Computed values

| Compound | Symmetry | System | Functional | Result |
|---|---|---|---|---|
| monoclinic Al1 Ga1 Te3 | Cm | - | DFT-HSE06 | net magnetic moment μ 0.00 μ_B/atom |
| monoclinic C2 O1 Zr4 | C2/m | (201)-oriented surface | DFT-r2SCAN | work function Φ 3.42 eV |